First-principles data

* CaMg₃O₁₂ [#5]: PBEsol+D3(BJ) (remark: doubtful: it includes the strain energy of another functional's geometry) energy of mixing from CaO3 and MgO3 in the Aea2 structure -2.776 meV/atom
* CaMgO₆ [#5]: DFT-HSE06 energy of mixing from CaO3 and MgO3 in the Aea2 structure -11.11 meV/atom